First-principles data

We ran r2SCAN meta-GGA on an O atom (neighbours Zn at 2.03 Å (which has 4 O), Zn at 2.03 Å (4 O), In at 2.12 Å (5 O), In at 2.21 Å (5 O)) in amorphous In-Zn oxide (In:Zn = 1:1) (defect-free, quenched sample 7) (remark: not checked against measurements; a learned potential made the glass) and found that its initial-state O 1s binding-energy shift (relative to its element's mean in the defect-free film) is 0.42 eV.
When the vacancy–titanium complex (V_Si–Ti_Hf) in zircon-type HfSiO4 (spin-1/2 center with charge -3, near-Cs symmetry) is calculated with r2SCAN on HSE06 geometries, the net spin on all the Hf atoms is -0.01 electrons, the net spin on all the O atoms is 1.00 electrons, the net spin on all the Si atoms is 0.01 electrons and the net spin on all the Ti atoms is 0.00 electrons.
We ran LC-ωPBE-D3(BJ)/SMD//B3LYP-D4 on the aqueous cleavage of the Si-Si bond of Si(OH)3-Si(SiH3)(GeH3)2 (a cluster model of SiGe) by F⁻ (3 further explicit waters, etchant at 1 mol/L, associative path) (remark: this method missed its lab check) and found that its Gibbs energy of the reactant complex relative to the separated reactants (25 °C) is 19.0 kJ/mol, its Gibbs energy of the first transition state relative to the separated reactants (Si-F forms, 25 °C) is 46.0 kJ/mol, its Gibbs energy of the first intermediate relative to the separated reactants (adduct, 25 °C) is 30.5 kJ/mol, its Gibbs energy of the second transition state relative to the separated reactants (Si-Si breaks, 25 °C) is 49.9 kJ/mol, its Gibbs energy of the second intermediate relative to the separated reactants (with the bond broken and a new group on the center, 25 °C) is 20.4 kJ/mol and its Gibbs energy of the third transition state relative to the separated reactants (H transfer, 25 °C) is 33.0 kJ/mol.
When substitutional nitrogen on the oxygen site (N_O) in cubic Sc2O3 (Ia-3) (total magnetic moment 1 μB for q = +4 and 2 μB for q = +3, metastable configuration at q = +4) is calculated with HISS (remark: may be a broken-symmetry spin state; one charge is never the lowest (negative U); an unsure charge correction), the mass-weighted displacement ΔQ between the charge states (+4/+3) is 2.28 amu^½ Å and the largest displacement of an atom between the charge states (+4/+3) is 0.24 Å.
When the reaction CH3NCH* → CH3NC* + H* on Si-terminated Mo5Si3(110) is calculated with rev-vdW-DF2 (remark: not checked against measurements), the reaction energy (each species adsorbed separately) is 0.40 eV.
We ran HSE06 hybrid DFT on the vacancy–sulfur complex (V_Ga–S_O) in β-Ga2O3 (C2/m) (Ga site with 4 O neighbours at a mean 1.84 Å and O site with 3 Ga neighbours at a mean 1.87 Å, magnetic moment 0 μ_B at q = +1 and 1 μ_B at q = 0) (remark: one charge is never the lowest (negative U); the same atoms are lower as another defect; it has rearranged away from the named sites) and found that its transition level above valence band (+1/0) is 3.76 eV and its transition level below conduction band (+1/0) is 0.45 eV.
We ran HSE06 on r2SCAN+rVV10 geometries on HfO2 (Pca2₁) doped with Sn at 6.25% of the cation sublattice (film constrained in plane to the (111) net of the polar phase, biaxially strained by -2%, own lowest-energy orientation, alloy modeled by one Hf30Sn2O64 SQS) (remark: not checked against measurements) and found that its computed band gap (counting any defect levels) is 5.72 eV.
When the iron–gold complex (Fe_i–Au_Si) in Si (lowest-energy configuration for each charge state) is calculated with r2SCAN meta-GGA (remark: the spin is unsure), the lowest principal value of the elastic dipole (positive if it expands the crystal) (charge +1, Fermi level at the valence band top) is -1.5 eV, the middle principal value of the elastic dipole (positive if it expands the crystal) (charge +1, Fermi level at the valence band top) is 1.6 eV and the highest principal value of the elastic dipole (positive if it expands the crystal) (charge +1, Fermi level at the valence band top) is 10.6 eV.